Crystal; Functional; Remark; Calculated optical band gap (Tauc) [eV]; Index of refraction (n) for 633 nm light
non-crystalline Ge0.59Ba0.22Al0.13Ti0.06O1.715; r2SCAN with HSE06's shift; a learned potential made the glass; 4.800; 1.730